InTaO3 [C2/m] / DFT-PBEsol / bulk modulus 35 GPa
KRbSn2S3 [R-3m] / hybrid DFT (HSE06) / theoretical band gap 1.14 eV
KAg2VO4 [I-42m], (100) surface, 8.7 Å film / hybrid DFT (HSE06) / theoretical band gap 2.63 eV
Mn2CrCGe [I4/mcm], (100) surface, 5.2 Å film / SevenNet-l3i5 (machine-learned potential) / surface energy 1.74 J/m²
scandium silver zirconium sulfide ScAgZrS₄ [Imma] / DFT-PBEsol / hole mass (harmonic mean over directions) 0.318 m_e
tungsten molybdenum chromium carbide WMo₂CrC₄ [Imm2] / MACE-MPA-0 (machine-learned potential) / formation energy -0.04 eV per atom
ordered Mg₀.₅Zn₀.₅S₀.₇₅Se₀.₂₅ [R3m], Li(Zn) defect (next to 4 S), substituted fraction x = 1/8 / hybrid DFT (HSE06) (remark: doubtful: the run may have ended in a false, metastable or unconverged electronic or spin state) / theoretical widest gap near the Fermi level 3.223 eV / net spin moment of the cell 0.000 μB / largest spin moment on one atom 0.078 μB
Ba₂Mg₂Ga intermetallic [C2/c], neutral Ga(Mg) defect, 40-atom host supercell, chemical potentials taken from the elemental phases / r2SCAN+SOC (remark: doubtful: it includes the strain energy of another functional's geometry) / formation energy -0.69 eV
Cu₃SbS₄ [P-43m], Pt(Cu) defect, substituted fraction x = 1/12 / MACE-MPA-0 (machine-learned potential) / substitution energy 0.72 eV
ordered YPt₂In₀.₅Ga₀.₅(10-10) [P-3m1], 11.5 Å slab / r2SCAN+D3(BJ) / work function 3.71 eV
scandium(III) selenide [C2/m], I(Se) defect (site 1 of 2), substituted fraction x = 1/18 / DFT (r2SCAN) (remark: doubtful) / substitution energy 0.85 eV
Ta₃Mo₂Rh intermetallic, (010)-oriented film, thickness ≈ 13 Å, indexed as {110} in the underlying cubic cell, Mn substituted for the outermost Mo / hybrid DFT (HSE06) / work function 4.62 eV